First-principles data

## θ-Al₂O₃, silicon replacing aluminum, charge 0, spin 1/2, on the Al site with 4 O at a mean 1.77 Å, about C1 symmetry, nucleus: O with 3 Al at 1.77 to 1.85 Å, 3.22 Å from the atom with the most spin
r²SCAN on HSE06 geometries results
remark: this charge is never the stable one; in a test radical the isotropic part was over 25% off the all-electron value
isotropic ¹⁷O hyperfine coupling a: -47.5 MHz
axial ¹⁷O hyperfine coupling b (A∥ = a + 2b): -4.11 MHz

## ZnO, palladium replacing zinc, charge -1, spin 1/2, about Cs symmetry, nucleus: O with 3 Zn at 1.90 to 1.91 Å, 2.61 Å from the atom with the most spin
r²SCAN on HSE06 geometries results
remark: in a test radical the isotropic part was over 25% off the all-electron value
isotropic ¹⁷O hyperfine coupling a: -0.56 MHz
axial ¹⁷O hyperfine coupling b (A∥ = a + 2b): -1.60 MHz

## bixbyite In2O3 (Ia-3), Cd on In's site, charge +1, spin 1, on the In site with 6 O at a mean 2.19 Å, about C2 symmetry, nucleus: O with 3 In at 2.16 to 2.19 Å and 1 Cd at 2.25 Å, 2.84 Å from the atom with the most spin, mean of 2 alike
r²SCAN on HSE06 geometries results
remark: a lower, rearranged state exists; in a test radical the isotropic part was over 25% off the all-electron value
isotropic ¹⁷O hyperfine coupling a: -8.88 MHz
axial ¹⁷O hyperfine coupling b (A∥ = a + 2b): -11.4 MHz

## zircon (ZrSiO₄), phosphorus replacing silicon, charge -2, spin 1/2, about C1 symmetry, nucleus: O with 2 Zr at 1.92 to 2.02 Å, 2.67 Å from the atom with the most spin
DD-PBE0 on HSE06 geometries results
remark: this charge is never the stable one
isotropic ¹⁷O hyperfine coupling a: -27.2 MHz
axial ¹⁷O hyperfine coupling b (A∥ = a + 2b): -2.26 MHz
quadrupole coupling eQVzz/h of ¹⁷O: 1.31 MHz
net spin on the atom (in its Voronoi cell): 0.029 electrons

## polar orthorhombic HfO₂ (Pca2₁), vacancy-yttrium pair (V_O–Y_Hf), charge 0, spin 1/2, on the O site with 3 Hf at a mean 2.10 Å, about C1 symmetry, nucleus: O with 4 Hf at 2.09 to 2.33 Å, 2.2 Å from the atom with the most spin
PBEsol on HSE06 geometries results
remark: the electron may be partly the host's own
isotropic ¹⁷O hyperfine coupling a: -13.4 MHz
axial ¹⁷O hyperfine coupling b (A∥ = a + 2b): -4.45 MHz
net spin on the atom (in its Voronoi cell): 0.071 electrons

## HfZrO₄ (Pc), tantalum-aluminum pair (Ta_Hf–Al_Hf), polar orthorhombic phase, Hf and Zr in alternate (001) planes, charge +1, spin 1/2, about C1 symmetry, nucleus: O with 1 Al at 1.95 Å, 1 Zr at 2.37 Å and 1 Hf at 2.47 Å, with the most spin
r²SCAN on HSE06 geometries results
remark: in a test radical the isotropic part was over 25% off the all-electron value
isotropic ¹⁷O hyperfine coupling a: -90.5 MHz
axial ¹⁷O hyperfine coupling b (A∥ = a + 2b): -110 MHz

## HfSiO₄ (I4₁/amd), vacancy-fluorine pair (V_O–F_O), charge 0, spin 1/2, about Cs symmetry, nucleus: O with 1 Si at 1.69 Å and 2 Hf at 2.11 to 2.25 Å, 1.69 Å from the atom with the most spin, mean of 2 alike
DD-PBE0 on HSE06 geometries results
remark: this charge is never the stable one
isotropic ¹⁷O hyperfine coupling a: -3.13 MHz
axial ¹⁷O hyperfine coupling b (A∥ = a + 2b): -3.55 MHz
quadrupole coupling eQVzz/h of ¹⁷O: -3.33 MHz
net spin on the atom (in its Voronoi cell): 0.024 electrons

## monoclinic ZrO₂ (P2₁/c), titanium-fluorine pair (Ti_Zr–F_O), charge -1, spin 1, on the O site with 3 Zr at a mean 2.09 Å, about C1 symmetry, nucleus: O with 3 Zr at 2.12 to 2.20 Å and 1 Ti at 2.29 Å, 2.29 Å from the atom with the most spin
HSE06 results
isotropic ¹⁷O hyperfine coupling a: 1.89 MHz
axial ¹⁷O hyperfine coupling b (A∥ = a + 2b): 0.50 MHz
net spin on the atom (in its Voronoi cell): 0.024 electrons
net s spin on the atom (in its PAW sphere): -0.001 electrons
net p spin on the atom (in its PAW sphere): -0.002 electrons

## β-Ga₂O₃, chlorine-calcium pair (Cl_O–Ca_Ga), charge +2, spin 1, on the Ga site with 4 O at a mean 1.84 Å and the O site with 3 Ga at a mean 1.91 Å, about C1 symmetry, nucleus: O with 2 Ga at 1.85 to 1.90 Å and 1 Ca at 2.15 Å, 3.83 Å from the atom with the most spin
HSE06 results
isotropic ¹⁷O hyperfine coupling a: -41.5 MHz
axial ¹⁷O hyperfine coupling b (A∥ = a + 2b): -35.6 MHz
quadrupole coupling eQVzz/h of ¹⁷O: 7.96 MHz
field-gradient asymmetry η: 0.78
net spin on the atom (in its Voronoi cell): 0.436 electrons
net s spin on the atom (in its PAW sphere): 0.013 electrons

## hexagonal BN, silicon-oxygen pair (Si_B–O_N), at the measured lattice, charge -1, spin 1/2, about C1 symmetry, nucleus: O with 2 B at 1.39 to 1.40 Å, part of the defect, 2.37 Å from the atom with the most spin
PBEsol on HSE06 geometries results
remark: this charge is never the stable one
isotropic ¹⁷O hyperfine coupling a: -73.4 MHz
axial ¹⁷O hyperfine coupling b (A∥ = a + 2b): -8.04 MHz
quadrupole coupling eQVzz/h of ¹⁷O: -5.07 MHz
net spin on the atom (in its Voronoi cell): 0.071 electrons

## rutile TiO₂, silver replacing titanium, charge -2, spin 1/2, about C2h symmetry, nucleus: O with 2 Ti at 1.81 to 1.85 Å and 1 Ag at 2.30 Å, 2.3 Å from the atom with the most spin, mean of 2 alike
r²SCAN on HSE06 geometries results
remark: in a test radical the isotropic part was over 25% off the all-electron value
isotropic ¹⁷O hyperfine coupling a: -4.81 MHz
axial ¹⁷O hyperfine coupling b (A∥ = a + 2b): -4.77 MHz

## rutile GeO₂, platinum replacing germanium, charge +1, spin 1/2, about D2h symmetry, nucleus: O with 2 Ge at 1.88 to 1.93 Å and 1 Pt at 1.95 Å, 1.95 Å from the atom with the most spin, mean of 4 alike
PBEsol on HSE06 geometries results
isotropic ¹⁷O hyperfine coupling a: -3.28 MHz
axial ¹⁷O hyperfine coupling b (A∥ = a + 2b): -10.8 MHz
quadrupole coupling eQVzz/h of ¹⁷O: 8.20 MHz
net spin on the atom (in its Voronoi cell): 0.065 electrons

## MgO, vacancy-boron pair (V_O–B_Mg), charge 0, spin 1/2, about Cs symmetry, nucleus: O with 1 B at 1.50 Å and 5 Mg at 2.09 to 2.40 Å, 1.5 Å from the atom with the most spin, mean of 2 alike
PBEsol on HSE06 geometries results
isotropic ¹⁷O hyperfine coupling a: -21.5 MHz
axial ¹⁷O hyperfine coupling b (A∥ = a + 2b): -5.58 MHz
quadrupole coupling eQVzz/h of ¹⁷O: -3.84 MHz
net spin on the atom (in its Voronoi cell): 0.030 electrons

## cubic Y2O3 (Ia-3), vacancy of O next to a vacancy of Y, charge 0, spin 1/2, on the Y site with 6 O at a mean 2.28 Å, about C1 symmetry, nucleus: O with 3 Y at 2.28 to 2.39 Å, with the most spin
DD-PBE0 on HSE06 geometries results
remark: this charge is never the stable one
isotropic ¹⁷O hyperfine coupling a: -43.7 MHz
axial ¹⁷O hyperfine coupling b (A∥ = a + 2b): -129 MHz
quadrupole coupling eQVzz/h of ¹⁷O: -15.6 MHz
net spin on the atom (in its Voronoi cell): 0.899 electrons

## tetragonal rutile SnO₂, cobalt replacing tin, charge 0, spin 1/2, about D2h symmetry, nucleus: O with 1 Co at 1.92 Å and 2 Sn at 2.11 Å, 1.92 Å from the atom with the most spin, mean of 2 alike
HSE06 results
isotropic ¹⁷O hyperfine coupling a: -2.08 MHz
axial ¹⁷O hyperfine coupling b (A∥ = a + 2b): -11.8 MHz
quadrupole coupling eQVzz/h of ¹⁷O: 7.51 MHz
field-gradient asymmetry η: 0.74
net spin on the atom (in its Voronoi cell): 0.003 electrons

## alpha-quartz SiO2 (P3221), Zr on Si's site next to Zr on Si's site, charge -1, spin 1/2, about C1 symmetry, nucleus: O with 2 Si at 1.61 to 1.62 Å, 3.58 Å from the atom with the most spin
DD-PBE0 on HSE06 geometries results
remark: a lower, rearranged state exists
isotropic ¹⁷O hyperfine coupling a: -11.4 MHz
axial ¹⁷O hyperfine coupling b (A∥ = a + 2b): -0.94 MHz
quadrupole coupling eQVzz/h of ¹⁷O: -5.32 MHz
net spin on the atom (in its Voronoi cell): 0.022 electrons

## tetragonal SrTiO3 (I4/mcm), Os on Ti's site, charge +2, spin 1, about C1 symmetry, nucleus: O with 2 Ti at 1.87 to 2.05 Å and 2 Sr at 2.69 to 2.70 Å, 4.29 Å from the atom with the most spin
PBEsol on HSE06 geometries results
remark: some of the distortion may be the host's own
isotropic ¹⁷O hyperfine coupling a: -0.59 MHz
axial ¹⁷O hyperfine coupling b (A∥ = a + 2b): -1.03 MHz
quadrupole coupling eQVzz/h of ¹⁷O: -0.49 MHz
net spin on the atom (in its Voronoi cell): 0.013 electrons

## Si, oxygen-tellurium pair (Oᵢ–Te_Si), charge +1, spin 1/2, about Cs symmetry, nucleus: O with 2 Si at 1.60 to 1.63 Å, part of the defect, 4.02 Å from the atom with the most spin
HSE06 results
remark: probably depends on the cell's size
isotropic ¹⁷O hyperfine coupling a: -0.03 MHz
axial ¹⁷O hyperfine coupling b (A∥ = a + 2b): -0.57 MHz
quadrupole coupling eQVzz/h of ¹⁷O: -5.28 MHz
field-gradient asymmetry η: 0.22
net spin on the atom (in its Voronoi cell): 0.004 electrons
net p spin on the atom (in its PAW sphere): 0.002 electrons